Simulation summary

## NaScTi2O6 [P21/m]
PBE0 results
low-frequency dielectric constant: 16.2

## Au6CdY2 [No. 69]
DFT-r2SCAN results
charge-current spin polarization P_j (majority spin positive): 0.00 %
min. plasma freq. over all directions: 3.88 eV
ħω_p (largest principal component): 5.32 eV
resistivity–mean free path product: 17.4 10⁻¹⁶ Ω m²
ρλ along the best axis: 13.0 10⁻¹⁶ Ω m²
ρλ along the worst axis: 24.0 10⁻¹⁶ Ω m²

## Mg2AgB3 [Cmcm]
DFT-r2SCAN results
mass density: 4.49 g/cm³
energy relative to competing phases: 94 meV per atom
E_coh: 4.24 eV/atom
density of states at the Fermi level: 0.24 per eV per atom

## BaNa2O [No. 139]
DFT-PBEsol results
electrical resistivity of a square nanowire 8 nm wide at 300 K: 24.8 μΩ-cm

## HfTaCP [R3m]
DFT-r2SCAN results
average volume per atom: 14.2 Å³/atom

## Bi2Ca7Sn2 [No. 166], temperature: 900, bands: hse06
Boltzmann transport at a constant relaxation time (r2SCAN's bands fitted to HSE06's, with spin-orbit coupling) results
undoped Seebeck coefficient at 900 K: -291 μV K⁻¹

## LiBeSb [F-43m], (210) surface
DFT-r2SCAN results
surface energy per unit area: 0.95 J/m²

## Co2Pt3 [No. 139]
DFT-r2SCAN results
maximum on-site magnetic moment: 2.24 μB
volume magnetization μ_0M: 0.89 T
Fermi-level spin polarization magnitude: 53 %
energy change from FM to the most stable non-FM ordering: 15 meV per magnetic atom